DFT results

formula & space group & method & result \\
\hline
Sr3FeSn2O9 & P-3m1 & r²SCAN+U & density 6.07 g/cm³ \\
BaPd4In6 & P-6m2 & r²SCAN & resistivity times mean free path along worst axis 25.0 ×10⁻¹⁶ Ω m² \\